First-principles data

RPBE on r2SCAN geometries gives Co in solid solution in NiSi$_2$ (Fm$\bar{3}$m, cubic) (rich limits set by the pure elements or spontaneous vacancies, ignoring other compounds) (remark: the same calculation in r2SCAN missed its lab check; this route is in doubt) an equilibrium activation energy of diffusion by Ni vacancies, from its most stable site (Ni-rich) of 5.67 eV, an equilibrium activation energy of diffusion by Si vacancies, from its most stable site (Ni-rich) of 1.66 eV, an equilibrium activation energy of diffusion by Ni vacancies, from its most stable site (Si-rich) of 4.73 eV and an equilibrium activation energy of diffusion by Si vacancies, from its most stable site (Si-rich) of 3.54 eV.

RPBE on r2SCAN geometries gives Hf in solid solution in Ni$_3$Si (Pm$\bar{3}$m, cubic) (rich limits set by the pure elements or spontaneous vacancies, ignoring other compounds) (remark: the same calculation in r2SCAN missed its lab check; this route is in doubt) an equilibrium activation energy of diffusion by Ni vacancies, from its most stable site (Ni-rich) of 3.85 eV and an equilibrium activation energy of diffusion by Ni vacancies, from its most stable site (Si-rich) of 1.40 eV.